Computed values

## ordered PbGe$_{0.5}$Sn$_{0.5}$ (space group P3m1, trigonal)
PET-MAD-S 1.6 (machine-learned potential) results
Hill-averaged shear modulus G$_{H}$: 15.65 GPa
modulus of elasticity (Hill average): 41.57 GPa
second-order elastic constant C$_{11}$: 63.89 GPa
second-order elastic constant C$_{12}$: 30.74 GPa
second-order elastic constant C$_{13}$: 25.32 GPa
second-order elastic constant C$_{33}$: 72.29 GPa